DFT results

[GFN1-xTB (tight binding)] ordered Mo0.25W0.75S2, isolated sheet (remark: doubtful: the cell and its end members may not have kept one structure): E_mix (reference: MoS2 and WS2 sheets of the same type) = -2.482 meV/atom